[HSE06-D3(BJ)//r2SCAN+rVV10] otherwise Cl-covered Ge(001)-2×1, reaction SbH3(g) → SbH2* + H* (dissociative adsorption) at the two atoms of one dimer (bare Ge and bare Ge), 2.56 nm² cell (remark: not checked against measurements): adsorption energy before reaction (negative if bound) = -1.49 eV, reaction energy (from the separated reactants to the product) = -2.32 eV
[DD-RSH-CAM] monoclinic HfO2, P_O, Wyckoff 4e, neighbour shell 3 × Hf + 1 × O, d_avg = 2.19 Å (remark: an unsure finite-size correction; this method missed its lab check): transition level above valence band (+7/+5) = 2.79 eV, transition level below conduction band (+7/+5) = 4.05 eV
[ωB97M-V//ωB97X-D3(BJ)] gaseous NbF5(NMe3), name: pentafluoro(trimethylamine)niobium: Nb 4d share of the extra electron's orbital in the relaxed anion = 72 %, F 2p share of the extra electron's orbital in the relaxed anion = 19 %, share of the extra electron's orbital in the relaxed anion that lies outside the free atoms' occupied shells = 9 %, root-mean-square radius of the extra electron's orbital in the relaxed anion = 1.3 Å
[DD-r2SCAN] Hf1 O4 Zr1 (Pc, no. 7), H_i-W_Hf associate, net magnetization 2 μB (q = -1), 1 μB (q = -2), metastable geometry for q = -2: mass-weighted displacement ΔQ between the charge states (-1/-2) = 5.04 amu^½ Å, largest displacement of an atom between the charge states (-1/-2) = 0.25 Å
[r2SCAN ΔSCF on r2SCAN+rVV10 geometries] clean (10-10)-oriented GaN surface, O atom (in C5HF6O2; bonded to C, and to Ga of the surface; O-C 1.32 Å, O-surface Ga 1.87 Å) of reacted hexafluoroacetylacetone (enol) (split into C5HF6O2 (on Ga and N) and H (on N)), coverage = 1.01/nm2 (remark: not checked against measurements; other products may be lower): core-level O 1s binding-energy shift (relative to O bonded to C in gaseous Hhfac) = -2.16 eV, initial-state part of the O 1s shift (relative to O bonded to C in gaseous Hhfac) = -0.82 eV, final-state (screening) part of the O 1s shift (relative to O bonded to C in gaseous Hhfac) = -1.34 eV
[rev-vdW-DF2//r2SCAN+rVV10] SiMe3(NMe2) adsorbed on fluorinated bixbyite Y2O3(111), with 9.3 F per nm², molecularly adsorbed at 0.52 per nm² (remark: not checked against measurements; one of several forms of this termination): adsorption energy (negative if bound) = -0.81 eV
[HISS] zinc blende GaAs, Rh_i, overall spin moment 2 μB when the defect charge is +1, 1 μB when it is 0 (remark: other motions may carry the capture; such barriers missed their lab check, and real ones can be far lower): Marcus capture barrier (electron capture at charge +1) = 0.37 eV
[PBEsol] In substituting for Al at the Σ5 (310)[001] symmetric tilt grain boundary in θ-CuAl2, one solute atom per 0.91 nm² (remark: not checked against measurements): segregation energy from a substitutional site in bulk CuAl2 (negative if bound) (most stable site) = -0.32 eV
[r²SCAN] tetragonal (P42/nmc) phase of HfO2 doped with Gd on 6.25% of cation sites, with 1.56% of the O sites vacant for charge compensation, coherent with the (001) plane of the polar phase at -1% biaxial strain, in its own most stable orientation, one SQS supercell (Hf30Gd2O63) (remark: the same calculation in r2SCAN+rVV10 missed its lab check; the tetragonal cell is distorted, and is tetragonal only on average): energy relative to the polar Pca21 film = 42.8 meV per formula unit
[HSE06] Ga1 In1 O4 Zn1 (P2/m, no. 10), V_Zn-N_O associate, with an ordered cation distribution, O site with local environment 2 Ga + 2 Zn, mean neighbour distance 2.03 Å, net spin moment 0 μB when the charge is -1 and 1 μB when it is -2, in a metastable geometry when it is -1 (remark: one charge is never the lowest (negative U); a lower electronic state was found; such energies were too low in their lab check): vertical emission energy if radiative (electron capture at charge -1) = 1.44 eV, vertical photoionization energy (electron release from charge -2) = 2.95 eV, vertical emission energy if radiative (hole capture at charge -2) = 0.07 eV, vertical photoionization energy (hole release from charge -1) = 1.58 eV
[r²SCAN] monoclinic ZrO2, Hf_Zr-Ge_Zr associate, in the q = 0 charge state (remark: such values missed their lab check): initial-state O 1s binding-energy shift from the perfect crystal (one atom 1.2 Å from the defect's centre) = 0.16 eV, initial-state O 1s binding-energy shift from the perfect crystal (one atom 1.3 Å from the defect's centre) = 0.23 eV, initial-state O 1s binding-energy shift from the perfect crystal (one atom 2.4 Å from the defect's centre) = -0.08 eV, initial-state O 1s binding-energy shift from the perfect crystal (one atom 2.5 Å from the defect's centre) = 0.22 eV, initial-state O 1s binding-energy shift from the perfect crystal (one atom 2.6 Å from the defect's centre) = 0.04 eV, initial-state O 1s binding-energy shift from the perfect crystal (one atom 2.7 Å from the defect's centre) = -0.02 eV
[PBEsol on r2SCAN geometries] N1 Nb1 (P-6m2, no. 187), Cd diffusing by the vacancy mechanism, replacing nitrogen, with a nitrogen-site vacancy as its partner (remark: not checked against measurements; a structure wasn't relaxed in its final electronic state): solute-vacancy binding energy (positive if they attract) = 0.75 eV
[r²SCAN] In-Ga-Zn oxide (amorphous, 2:1:3 metal atomic ratio), In atom (bonded to 5 O and 1 H; to 6 O without the defect; 1.99 Å from the defect) at an O vacancy holding two H (charge +2; as one H on metal and a hydroxyl; the missing O was bonded to 2 In and 2 Zn; nearest metals In at 2.1 Å, In at 2.2 Å, Zn at 2.6 Å, Zn at 3.1 Å and Zn at 3.2 Å) (remark: not checked against measurements; a learned potential made the glass; without the cell's charged background, about 0.2 eV higher per unit of positive charge; with the core hole its sign may differ): initial-state In 1s binding-energy shift (relative to its element's mean in the defect-free film) = 0.01 eV, initial-state In 1s binding-energy shift (relative to the same atom without the defect) = 0.37 eV
[PBEsol on HSE06 geometries] antiferrodistortive SrTiO3, Co_Ti, charge +1, spin 1, about C1 symmetry, nucleus: Co with 6 O at 1.75 to 1.99 Å, part of the defect and with the most spin (remark: not checked against measurements; a lower, rearranged state exists; some of the distortion may be the host's own): quadrupole coupling eQVzz/h of ⁵⁹Co = 45.8 MHz
[DLPNO-CCSD(T)/CBS//B3LYP-D4 plus ωB97M-V/SMD solvation] HF-induced splitting of the Si–N bond in a water-solvated silicon nitride cluster (SiF3-N(SiH3)2), 2 additional explicit water molecules, 1 M etchant, associative mechanism (remark: this method missed its lab check; the change with temperature is unreliable; ωB97M-V's Si-N barriers are far below those from measured etch rates): log10 of the Eyring rate per bond in s⁻¹ (80 °C, 1 mol/L of etchant) = 4.6
[ωB97M-V/SMD//B3LYP-D4] the first transition state in the aqueous cleavage of the Si-Ge bond of Si(GeH3)(SiH3)(OH)-GeH3 (a cluster model of SiGe) by water, 3 further explicit waters, in pure water, direct path with no adduct; at this point: Si-O forms, Si-Ge breaks and 2 H transfers: Si-Ge Wiberg bond order (bond to the leaving group) = 0.46, intrinsic atomic orbital charge on the central Si = 0.93 e, intrinsic atomic orbital charge on the leaving Ge = -0.19 e, Si-O Wiberg bond order (forming bond) = 0.52
[r²SCAN] H atom trapped in an O vacancy in amorphous In-Ga-Sn-Zn oxide (In:Ga:Sn:Zn = 2:1:1:2), E_F − E_CBM = 0, vs. ½O2 and ½H2 (remark: a learned potential made the glass; not checked against measurements; some of its traps are shallow in r2SCAN, and may ionise in a larger cell; at some sites another trap is over 1 eV lower): standard deviation over sites of the formation energy (charge -1) = 0.50 eV
[RPBE] a Ga dangling bond (backed by three N) near the interface of SiO2 on the polar faces of Al0.25Ga0.75N, 0.6 Å into the Al0.25Ga0.75N from interface 1, the metal face, (0001), of Al0.25Ga0.75N against SiO2, total charge 0, reaction: among the atoms of Ga• + H2O, a step that breaks Ga-O and O-H and forms Al-O, Ga-H, Ga-O and Ga-O (remark: one path at one site in one model; a more direct path may be much lower; may include a change elsewhere in the stack; not checked against measurements): energy of the transition state relative to the neutral dangling bond alone and H2O in the gas = 0.96 eV
[LDA] an antiparallel bilayer of Bi2Se3 sliding from AbCaB CbAcB to AbCaB AcBaC stacking, sites lettered from the bottom, anions in capitals (remark: not checked against measurements): lattice constant (fixed at the lone layer's) = 4.077 Å, change in the electrostatic potential step (vacuum above minus below) = -68.1 mV, switchable 2D polarization (half the magnitude of the change in the vertical dipole per area) = 0.302 pC/m, sliding barrier = 34.75 meV per unit cell, sliding barrier per area = 2.414 meV/Å², peak interlayer shear stress = 529 MPa
[rev-vdW-DF2] SiH3SiH2 adsorbed on Si-terminated NbSi2(10-12) precovered with 5.2 I per nm², 1.53 nm² cell (remark: the layer rearranges into a higher form than its reference, and a lower one may exist): shortest bond from adsorbate Si to surface Si = 2.31 Å, shortest bond from adsorbate Si to surface Nb = 2.94 Å, shortest bond from adsorbate H to surface Nb = 2.05 Å, longest Si-H bond length within the adsorbate = 1.60 Å, Si-Si bond length within the adsorbate = 2.36 Å
[r²SCAN] amorphous oxide of In and Ga in the atomic ratio 2:1, O atom (bonded to 3 In and 1 Ga; to 2 In and 1 Ga without the defect; 2.65 Å from the defect) at an O vacancy holding one H (charge -1; as H on metal; the missing O was bonded to 1 In and 2 Ga; nearest metals In at 1.7 Å, Ga at 1.9 Å, Ga at 2.4 Å, In at 3.2 Å and Ga at 3.4 Å) (remark: such values missed their lab check; a learned potential made the glass; it may ionize in a larger cell; metals trap two of the electrons, and in HSE06 such forms are almost never as stable as charge +1): quadrupole coupling C_Q of ¹⁷O = 2.81 MHz, field-gradient asymmetry η = 0.52
[LAK on r2SCAN geometries] In-Ga-Zn oxide (amorphous, 1:2:1 metal atomic ratio), O atom (neighbours Ga at 1.82 Å (which has 4 O), Zn at 1.95 Å (3 O), Ga at 2.07 Å (6 O); 2.59 Å from the defect) at interstitial H (charge -1; as H on metal; nearest metals Ga at 1.6 Å, Zn at 2.2 Å, Zn at 2.6 Å, Ga at 3.1 Å and Ga at 3.2 Å) (remark: such values missed their lab check; a learned potential made the glass; usually not the lowest form at this charge; includes a lasting rearrangement of the glass): quadrupole coupling C_Q of ¹⁷O = 5.10 MHz, field-gradient asymmetry η = 0.69
[HSE06] Ti on Si's site near the interface of pseudomorphic Si0.75Ge0.25 on Si(001), 2.1 Å from the interface 1 plane, in Si0.75Ge0.25, coordinated to 4 Si (remark: one site in one model): transition level above valence band of Si0.75Ge0.25 (0/-1) = 0.62 eV, transition level below conduction band of Si0.75Ge0.25 (0/-1) = 0.30 eV, transition level above valence band of Si (0/-1) = 0.88 eV, transition level below conduction band of Si (0/-1) = 0.25 eV
[r2SCAN+rVV10//rev-vdW-DF2] Hf(N(CH3)2)4(NH3) adsorbed on the Hf/N-terminated (100) surface of HfN (remark: the same calculation in rev-vdW-DF2 missed its lab check): formation energy (against Hf(s), CH4(g), NH3(g) and H2(g)) = 2.37 eV
[rev-vdW-DF2] clean platinum (111) surface, ordered monolayer of the alkyne C10H18 (R-C≡CH → RCC* + ½ H2, R = octyl), coverage 3.75 molecules nm⁻², 1 per surface cell (remark: not checked against measurements): reaction energy per molecule (from the uncoated surface and the gas, negative if favourable) = -1.89 eV, reaction energy per area (from the uncoated surface and the gas, negative if favourable) = -7.1 eV/nm², work function of the uncoated surface = 5.99 eV
[r2SCAN+rVV10] one Ti adatom at the A step of Rh(111), the step with a square microfacet (remark: this method missed its lab check on metal adatoms; the slab's magnetism may be an artefact): adsorption energy at the step's foot, from the free atom (negative if bound) = -7.132 eV
[r2SCAN on r2SCAN+rVV10 geometries] adsorbate-free 4H-SiC(11-20) surface, Si atom (in C2H6ClSi; bonded to 2 C and Cl, and to C of the surface) of reacted SiMe3Cl (split into C2H6ClSi (on C and Si) and CH3 (on Si)), coverage = 0.93/nm2 (remark: other products may be lower): Bader charge of Si (ground state) = 2.74 e, Bader charge of Si (with the core hole, counting its charge) = 1.68 e, adsorbate's gain of Bader electrons with the core hole (which overstates the charge transfer) = 0.76
[r²SCAN] heavily Mo-doped ZnO (P6₃mc) at a doping level of 5.9×10²⁰ cm⁻³ (1.39% of Zn replaced), periodic array of neutral dopants, at the undoped r2SCAN lattice, a competing form, site symmetry 3m (remark: not checked against measurements): energy relative to the preferred form with site symmetry 3m = 0.98 eV, mean nearest-neighbor distance of Mo = 1.966 Å, shortest nearest-neighbor distance of Mo = 1.939 Å, longest nearest-neighbor distance of Mo = 2.048 Å, displacement of Mo from the lattice site = 0.32 Å
[r2SCAN+rVV10] superlattice of alternating (110) layers of perovskite CaTiO3 and CaZrO3, 1/1 cation-plane stacking, zero stress, P21/c symmetry (remark: not checked against measurements): mean bond length of Ca = 2.433 Å, shortest bond of Ca = 2.297 Å, effective coordination number of Ca = 6.6, largest displacement of Ca from its ideal site = 0.32 Å, mean bond length of Zr = 2.083 Å, shortest bond of Zr = 2.069 Å
[optB88-vdW//rev-vdW-DF2] the reaction NO* → N* + O* on Si/Ti-terminated C54-TiSi2(131) (axes a < b < c) (remark: the same calculation in rev-vdW-DF2 missed its lab check): activation barrier from the adsorbed reactant = 0.31 eV
[r2SCAN+rVV10] clean (10-10) surface of wurtzite ZnO, C atom (in C2H6Ga; bonded to 3 H and Ga; one of 2 alike) of the adsorbed product of the step GaMe3 → GaMe2* + Me*, coverage = 0.75/nm2 (remark: the product may have lower forms): shortest bond length C-H = 1.09 Å, longest bond length C-H = 1.10 Å, bond length C-Ga = 1.97 Å, height above the adsorbate-free surface's top heavy atom = 2.5 Å
[binary-encounter-Bethe (BEB) theory on Hartree-Fock orbitals with an ωB97M-V threshold] gaseous InH(NH3), name: amminehydridoindium (remark: this method missed its lab check): peak total electron-impact ionization cross section = 8.47 Å²